Simulation summary

1. Mg2Sr6Sb2Te5 [No. 166]: hybrid DFT (HSE06) computed E_g (direct) 2.48 eV, computed fundamental gap including spin–orbit effects 1.56 eV